Calculated properties

* 5-fold site on the GaF₃(01-12) surface, reaction Ga* + 3 F* + 2 H2(g) → Ga vacancy + GaH2F(g) + 2 HF(g) at a top Ga atom (originally bonded to 5 F), 2.01 nm² surface cell: HSE06-D3(BJ)//r2SCAN+rVV10 (remark: r2SCAN+rVV10 missed its lab check on which materials etch) overall reaction energy per atom removed 5.00 eV
* F-terminated m-HfO₂(-111) (18.3 F nm⁻²), reaction Hf* + 4 F* + CH3COOH(g) → Hf vacancy + HfF3(CH3COO)(g) + HF(g) at a top Hf atom (originally bonded to 6 F; already out on the surface, 6.3 Å from its lattice site), rebuilt surface, 1.31 nm² simulation cell: ωB97M-V//r2SCAN+rVV10 (remark: r2SCAN+rVV10 missed its lab check on which materials etch; the surface has many rebuilt forms, and lower ones may exist; the surface is metastable, as it has a lower form) overall reaction energy per atom removed 2.62 eV
* periodic bulk crystal of CuCl in F-43m, etch reaction CuCl(s) + CH4(g) → Cu(CH3)(g) + HCl(g): r2SCAN+rVV10 overall reaction energy per atom removed 4.05 eV
* (001) surface of SnF₄, reaction Sn* + 4 F* + 4 H2O(g) → Sn vacancy + Sn(OH)4(g) + 4 HF(g) at a top Sn atom (originally bonded to 6 F), 1.65 nm² surface cell: r2SCAN+rVV10 (remark: this method missed its lab check on which materials etch) overall reaction energy per atom removed 5.71 eV
* LaCl3(10-10), reaction La* + 3 Cl* + 2 Hacnac(g) → La vacancy + LaCl(acnac)2(g) + 2 HCl(g) (acnac = 4-iminopent-2-en-2-olate) at a top La atom (originally bonded to 8 Cl), 1.96 nm² cell: RPBE//r2SCAN+rVV10 (remark: r2SCAN+rVV10 missed its lab check on which materials etch) overall reaction energy per atom removed 2.44 eV